Calculated properties

[optB88-vdW] Rh [#194], -1% (0001) biaxial strain: mean density of states in a window of roughly ±0.2 eV centred on E_F = 1.412 states/eV per atom, average v_F = 4.373 10⁵ m/s
[SevenNet-0 (machine-learned potential)] InLiGe2O6 [#146]: lowest optical-branch frequency at the BZ center (negative for an imaginary mode) = 152.2 cm-1
[BEEF-vdW] SrPt3P [I4mm]: volume per atom = 19.1 Å³/atom
[RPA@r2SCAN] MgIrP [P-6m2]: heat of formation = -0.46 eV atom⁻¹
[PBEsol] Zn4Ni3Hf [#139] (remark: without LO-TO splitting): highest phonon wavenumber at q = 0 (without LO–TO splitting) = 276 cm-1
[HSE06] NbFeSr2O6 [#225] (remark: not the ground state; doubtful: two programs disagree under PBEsol): length of lattice vector a = 7.935 Å, average distance from each atom to its closest neighbor = 2.138 Å, mean separation ⟨d⟩ between strontium and its 12 closest neighbors = 2.806 Å
[r2SCAN+D3(BJ)+SOC] ordered Cd0.25Hg0.25Zn0.5Se [#111]: heat of formation = -0.65 eV atom⁻¹
[PET-MAD-S 1.6 (machine-learned potential)] MoWO6 [Cmm2] (remark: doubtful: the cell and its end members may not have kept one structure): excess enthalpy over a mechanical mixture of P-421m WO3 and P-421m MoO3 = 6.266 meV per atom